The (010) surface of Ca2Zn3Al (Cm) (8.9 Å film) was studied in SOGGA (remark: doubtful: it includes the strain energy of another functional's geometry), where its surface energy equals 1.10 J/m².
Within PBEsol+U, the (110) surface of cubic K2NiF6 (potassium hexafluoronickelate) (Fm-3m, #225) (11.4 Å film) is found to have a surface energy of 0.25 J/m².
Within LDA, the rhombohedral Al2PtSr(11-20) surface (R-3m, #166) (10.8 Å film) (remark: doubtful: it includes the strain energy of another functional's geometry) is found to have a surface energy of 1.31 J/m².
Within HSEsol, the hexagonal AlYMg(10-10) surface (P63/mmc, #194) (13.1 Å film) (remark: doubtful: it includes the strain energy of another functional's geometry) is found to have a surface energy of 1.62 J/m².
Within r2SCAN, the orthorhombic La4SbSe2S(110) surface (Imma, #74) (6.1 Å film) is found to have a surface energy of 0.54 J/m².
The (001) surface of IrB2 (Pmmn) (8.0 Å film) was studied in r2SCAN, where its surface energy equals 2.47 J/m².
the orthorhombic Zn6AgPt5(010) surface (Cmmm, #65) (18.0 Å film) was studied in PET-OMAD-S (machine-learned potential), where its surface energy equals 1.59 J/m².
Within HSEsol, the cubic BiInMg(110) surface (F-43m, #216) (9.9 Å film) (remark: doubtful: it includes the strain energy of another functional's geometry) is found to have a surface energy of 0.58 J/m².
Within PBEsol, the trigonal InAgAu2Sb(11-20) surface (P3m1, #156) (4.3 Å film) is found to have a surface energy of 0.64 J/m².
the monoclinic SnLiBr3(010) surface (P21/m, #11) (4.3 Å film) was studied in PET-OMat-S (machine-learned potential), where its surface energy equals 0.08 J/m².
the hexagonal ordered YTe0.5S0.5(11-20) surface (P63/mmc, #194) (10.0 Å film) was studied in PET-MAD-S 1.6 (machine-learned potential), where its surface energy equals 0.93 J/m².
Within r2SCAN+SOC, the tetragonal AlTaY(100) surface (P4/nmm, #129) (10.1 Å film) (remark: doubtful: it includes the strain energy of another functional's geometry) is found to have a surface energy of 1.71 J/m².
Within PBEsol, the monoclinic ordered AlP0.8As0.2(010) surface (Cm, #8) (7.8 Å film) is found to have a surface energy of 0.94 J/m².
Within mBEEF, the trigonal OsRuSrO6(11-20) surface (P312, #149) (7.9 Å film) (remark: doubtful: it includes the strain energy of another functional's geometry) is found to have a surface energy of 0.87 J/m².
the tetragonal CuGdOSe(100) surface (P4/nmm, #129) (7.8 Å film) was studied in HSE06 (remark: doubtful: it includes the strain energy of another functional's geometry), where its surface energy equals 0.90 J/m².
The (110) surface of Sn5Te6 (C2/m) (18.6 Å film) was studied in MACE-MPA-0 (machine-learned potential), where its surface energy equals 0.14 J/m².
Within HSE06, the hexagonal Sn2V(0001) surface (P6422, #181) (7.3 Å film) (remark: doubtful: it includes the strain energy of another functional's geometry) is found to have a surface energy of 0.42 J/m².
the cubic Ga2Sc6N(111) surface (Fm-3m, #225) (10.0 Å film) was studied in SOGGA (remark: doubtful: it includes the strain energy of another functional's geometry), where its surface energy equals 1.51 J/m².
the tetragonal CoRh(101) surface (P4/mmm, #123) (10.5 Å film) was studied in PBEsol, where its surface energy equals 2.31 J/m².
Within r2SCAN, the orthorhombic Ag2SbS3(010) surface (Imm2, #44) (11.8 Å film) (remark: doubtful: the cells may differ in a second way, such as a distortion that only some of them made, so their differences needn't come from the stated change) is found to have a surface energy of 0.27 J/m².
Within MACE-MPA-0 (machine-learned potential), the tetragonal Ir4Fe5(100) surface (I4/mmm, #139) (7.8 Å film) is found to have a surface energy of 2.72 J/m².
Within PBEsol, the monoclinic ordered Ti2In0.5Ga0.5(110) surface (C2/m, #12) (11.4 Å film) is found to have a surface energy of 2.00 J/m².
The (100) surface of FeCo3 (I4/mmm) (5.2 Å film) was studied in r2SCAN, where its surface energy equals 2.53 J/m².
Within r2SCAN, the hexagonal CrMo2WN4(11-20) surface (P-6m2, #187) (4.2 Å film) is found to have a surface energy of 2.57 J/m².